First-principles data

Q: What does r²SCAN give for the Y-Fe-Ni compound Y₂FeNi in P4/mmm, No. 123?
A: The net magnetic moment is 0.45 μB/atom.